Computed values

O-vacancy defect with H and F added, near the a-Al2O3/a-InGaZnO4 heterointerface, 5.1 Å into the a-Al2O3 from interface 1
functional: DFT-HSE06
remark: one site in one model; this method missed its lab check
isotropic H-1 hyperfine coupling constant of the atom with the largest spin density, charge state +1: 1120.0 MHz